Simulation summary

| Crystal | Space group | Case | Functional | γ_surf [J/m²] |
|---|---|---|---|---|
| scandium gallium telluride (Sc₂GaTe) | P6₃/mmc | (20-21) face | r2SCAN+rVV10 | 0.69 |